First-principles data

At the r²SCAN level, K on Si's site in NbSi2 (P6222) (remark: not checked against measurements) shows a solution energy of K relative to bulk K and bulk Si of 6.34 eV. According to RPBE on rescaled r²SCAN geometries, the V_Al–Br complex in Ru₂Al₃ (I4/mmm, no. 139) (most favorable of the nonequivalent Al sites, Br surrounded by 5 Ru and 5 Al, counting the cost of creating the vacancy, Br supplied by HBr with H₂ evolution, Al chemical potential from its elemental phase) (remark: not checked against measurements) has a solution energy without ZPE correction of 3.99 eV and a heat of solution with the ZPE correction calculated in r2SCAN of 4.00 eV.